DFT results

Task: estimate the DFT-r2SCAN result for a neutral missing yttrium atom in LiYPo₂ (R3̄m, #166) (vs. pure elements, 28 atoms/cell).
Answer: E_f 5.64 eV

Task: estimate the DFT-PBEsol result for a neutral missing silver atom (site 1 of 3) in LaAg₅Zn₇ (C2, #5) (vs. pure elements, 26 atoms/cell).
Answer: E_f 0.62 eV

Q: What does DFT-r2SCAN give for a neutral Hg vacancy in HgZn2STe2 (P3m1) (24-atom cell, from the pure elements) (remark: doubtful)?
A: The E_f is 0.69 eV.

Task: estimate the TM result for a neutral tantalum-on-ruthenium antisite defect (next to 4 Nb, 5 Ru and 4 Ta) in TiTaNbRu₃ (P4mm, #99) (vs. pure elements, 24 atoms/cell) (remark: doubtful: it includes the strain energy of another functional's geometry).
Answer: E_f 0.37 eV

Q: What does PET-OMat-S (machine-learned potential) give for a neutral missing manganese atom (next to 4 Mn and 8 Pd) in Mn₃Pd₄Zn (I4/mmm, #139) (vs. pure elements, 32 atoms/cell)?
A: The E_f is 1.04 eV.

Task: estimate the PET-OMat-S (machine-learned potential) result for a neutral missing nitrogen atom (site 1 of 3) in YWN₃ (Pmc2₁, #26) (vs. pure elements, 30 atoms/cell).
Answer: E_f 2.11 eV

Q: What does r2SCAN+SOC give for a neutral Ca vacancy in Ca2Pt7CuP3 (I-4m2) (26-atom cell, from the pure elements) (remark: doubtful: it includes the strain energy of another functional's geometry)?
A: The E_f is 4.09 eV.

Q: What does rev-vdW-DF2 give for a neutral missing tin atom (9-fold site) in Pd₂Sn (P6̄2m, #189) (27-atom supercell, Sn-rich conditions) (remark: doubtful: it includes the strain energy of another functional's geometry)?
A: The E_f is 1.94 eV.

Task: estimate the DFT-PBEsol result for a neutral calcium-on-zinc antisite defect (5-fold site) in Ca₂Au₄Zn₃Sn (P4̄m2, #115) (vs. pure elements, 30 atoms/cell).
Answer: E_f 0.62 eV

Q: What does DFT-PBEsol give for a neutral nitrogen interstitial defect in fluorite ceria (24-atom supercell, O-rich conditions)?
A: The E_f is 4.72 eV.

Q: What does SCAN+rVV10 give for a neutral missing magnesium atom (site 4 of 7) in Mg₁₄NiSn (Amm2, #38) (vs. pure elements, 32 atoms/cell) (remark: doubtful: it includes the strain energy of another functional's geometry)?
A: The E_f is 0.85 eV.

Q: What does PET-OMat-S (machine-learned potential) give for a neutral Cu vacancy in Ag8Cu (P-3m1) (36-atom cell, Ag-rich)?
A: The E_f is 0.77 eV.

Q: What does TPSS give for a neutral missing magnesium atom in Mg₂GeSi₂O₈ (C2/m, #12) (vs. pure elements, 26 atoms/cell) (remark: doubtful: it includes the strain energy of another functional's geometry)?
A: The E_f is 8.69 eV.

Task: estimate the DFT-r2SCAN result for a neutral missing nitrogen atom (next to 3 Ti and 3 Zr) in ordered Zr₀.₅Ti₀.₅N (P3̄m1, #164) (vs. pure elements, 32 atoms/cell).
Answer: E_f 3.27 eV

Task: estimate the DFT-r2SCAN result for a neutral silver-on-yttrium antisite defect in Y₂AgGa₉ (P4/mmm, #123) (vs. pure elements, 24 atoms/cell).
Answer: E_f 2.76 eV

Task: estimate the DFT-HSE06 result for a neutral Se vacancy in Fr4TiSe4 (I-42m) (36-atom cell, from the pure elements) (remark: doubtful: it includes the strain energy of another functional's geometry).
Answer: E_f 3.71 eV

Q: What does DFT-r2SCAN give for a neutral platinum-on-magnesium antisite defect in MgWPt₂ (P4/mmm, #123) (vs. pure elements, 32 atoms/cell)?
A: The E_f is 0.15 eV.

Task: estimate the mBEEF result for a neutral Hg-on-Cd antisite in CdHgSeTe (R3m) (28-atom cell, from the pure elements) (remark: doubtful: it includes the strain energy of another functional's geometry).
Answer: E_f 0.67 eV

Q: What does DFT-r2SCAN give for a neutral missing fluorine atom in SrCuF₄ (I4/mcm, #140) (vs. pure elements, 24 atoms/cell)?
A: The E_f is 4.35 eV.

Q: What does PET-MAD-S 1.6 (machine-learned potential) give for neutral interstitial yttrium in YGa₃ (Pm3̄m, #221) (32-atom supercell, Y-rich conditions)?
A: The E_f is -1.02 eV.

Q: What does r2SCAN+SOC give for a neutral N vacancy (site 3 of 5) in Ga5AlN5P (Cm) (36-atom cell, from the pure elements) (remark: doubtful: it includes the strain energy of another functional's geometry)?
A: The E_f is 2.74 eV.

Task: estimate the DFT-r2SCAN result for a neutral H interstitial in Cu3BiO4 (Pm-3n) (32-atom cell, from the pure elements).
Answer: E_f 0.28 eV

Q: What does optB86b-vdW give for neutral interstitial oxygen in CdSn₃Zn₂O₆ (Cm, #8) (vs. pure elements, 24 atoms/cell) (remark: doubtful: it includes the strain energy of another functional's geometry)?
A: The E_f is -0.90 eV.

Task: estimate the DFT-r2SCAN result for a neutral Ge vacancy in Fe6Ge2P (P-62m) (27-atom cell, from the pure elements) (remark: doubtful: it includes the strain energy of another functional's geometry).
Answer: E_f 0.67 eV